r2SCAN+rVV10 on rev-vdW-DF2 geometries predicts that an ordered monolayer of the phosphonic acid C11H26NO3P (R-PO(OH)2 → RPO3H* + ½ H2, R = 11-aminoundecyl) on pristine Ni(111) (grafting density 4.81 molecules/nm², 1 per simulation cell) (remark: not checked against measurements) has a reaction energy per molecule (from the uncoated surface and the gas, negative if favourable) of -2.81 eV and a work function of the uncoated surface of 5.02 eV.
BEEF-vdW on rev-vdW-DF2 geometries gives an ordered monolayer of the amine C4H11N (R-NH2 → RNH2*, R = butyl) on uncoated AlN(10-10) substrate (grafting density 4.32 molecules/nm², 2 per simulation cell) (remark: not checked against measurements; protons moved, so the layer isn't quite the equation's product) a reaction energy per molecule (from the uncoated surface and the gas, negative if favourable) of -2.46 eV.
rev-vdW-DF2 predicts that an ordered monolayer of the alcohol C10H5F17O (R-OH → RO* + H*, R = 1H,1H,2H,2H-perfluorodecyl, H* on a surface anion) on ZrO2(001) (monoclinic, clean surface) (grafting density 3.73 molecules/nm², 1 per simulation cell) (remark: not checked against measurements; the surface may rebuild to a lower form) has a reaction energy per molecule (from the uncoated surface and the gas, negative if favourable) of -2.52 eV and a reaction energy per area (from the uncoated surface and the gas, negative if favourable) of -9.4 eV/nm².
rev-vdW-DF2 gives an ordered monolayer of the thiol C4H10S (R-SH → RS* + H*, R = butyl, H* on a surface anion) on bare tetragonal SrTiO3(001), TiO2-ended (grafting density 4.95 molecules/nm², 3 per simulation cell) (remark: not checked against measurements; protons moved, so the layer isn't quite the equation's product) a reaction energy per molecule (from the uncoated surface and the gas, negative if favourable) of -1.32 eV and a reaction energy per area (from the uncoated surface and the gas, negative if favourable) of -6.6 eV/nm².
optB88-vdW on rev-vdW-DF2 geometries gives an ordered monolayer of the alcohol C12H26O (R-OH → RO* + ½ H2, R = dodecyl) on pristine Co(0001) (grafting density 3.81 molecules/nm², 1 per simulation cell) (remark: not checked against measurements) a reaction energy per molecule (from the uncoated surface and the gas, negative if favourable) of -2.14 eV.
rev-vdW-DF2 predicts that an ordered monolayer of the alcohol C10H5F17O (R-OH → RO* + ½ H2, R = 1H,1H,2H,2H-perfluorodecyl) on pristine Al(111) (grafting density 2.9 molecules/nm², 1 per simulation cell) (remark: not checked against measurements; a thicker slab binds a little more weakly) has a reaction energy per molecule (from the uncoated surface and the gas, negative if favourable) of -1.72 eV and a reaction energy per area (from the uncoated surface and the gas, negative if favourable) of -5.0 eV/nm².
rev-vdW-DF2 gives an ordered monolayer of the carboxylic acid C19H38O2 (R-COOH → RCOO* + ½ H2, R = octadecyl) on uncoated NiAl(110) substrate (grafting density 4.33 molecules/nm², 1 per simulation cell) (remark: not checked against measurements) a reaction energy per molecule (from the uncoated surface and the gas, negative if favourable) of -3.00 eV, a reaction energy per area (from the uncoated surface and the gas, negative if favourable) of -13.0 eV/nm² and a work function of the uncoated surface of 4.90 eV.
BEEF-vdW on rev-vdW-DF2 geometries predicts that an ordered monolayer of the sulfonic acid C18H38O3S (R-SO3H → RSO3* + H*, R = octadecyl, H* on a surface anion) on uncoated MgO(100) substrate (grafting density 4.55 molecules/nm², 2 per simulation cell) (remark: not checked against measurements) has a reaction energy per molecule (from the uncoated surface and the gas, negative if favourable) of -2.74 eV.
r2SCAN+rVV10 on rev-vdW-DF2 geometries gives an ordered monolayer of the carboxylic acid C9H18O2 (R-COOH → RCOO* + ½ H2, R = octyl) on bare Rh(111) (4.02 molecules per nm², 1 per cell) (remark: not checked against measurements) a reaction energy per molecule (from the uncoated surface and the gas, negative if favourable) of -1.66 eV and a work function of the uncoated surface of 5.24 eV.
rev-vdW-DF2 gives an ordered monolayer of the thiol C12H26S (R-SH → RS* + H*, R = dodecyl, H* on a surface anion) on bare α-Al2O3(1-102) (4.11 molecules per nm², 1 per cell) (remark: not checked against measurements) a reaction energy per molecule (from the uncoated surface and the gas, negative if favourable) of -2.42 eV and a reaction energy per area (from the uncoated surface and the gas, negative if favourable) of -9.9 eV/nm².
rev-vdW-DF2 predicts that an ordered monolayer of the thiol C11H22S (R-SH → RS* + ½ H2, R = undec-10-enyl) on pristine Cu(100) (grafting density 4.51 molecules/nm², 2 per simulation cell) (remark: not checked against measurements; without the metal adatoms that real thiolates bind) has a reaction energy per molecule (from the uncoated surface and the gas, negative if favourable) of -2.26 eV and a reaction energy per area (from the uncoated surface and the gas, negative if favourable) of -10.2 eV/nm².
BEEF-vdW on rev-vdW-DF2 geometries gives an ordered monolayer of the phosphonic acid C6H7O3P (R-PO(OH)2 → RPO3H* + ½ H2, R = phenyl) on bare Ir(111) (3.93 molecules per nm², 2 per cell) (remark: not checked against measurements; a thicker slab probably binds a little more strongly) a reaction energy per molecule (from the uncoated surface and the gas, negative if favourable) of -1.14 eV.
rev-vdW-DF2 gives an ordered monolayer of the carboxylic acid C13H23F3O2 (R-COOH → RCOO* + H*, R = 12,12,12-trifluorododecyl, H* on a surface anion) on bare rutile TiO2(110) (grafting density 3.49 molecules/nm², 2 per simulation cell) (remark: not checked against measurements; sensitive to the slab's thickness) a reaction energy per molecule (from the uncoated surface and the gas, negative if favourable) of -2.52 eV and a reaction energy per area (from the uncoated surface and the gas, negative if favourable) of -8.8 eV/nm².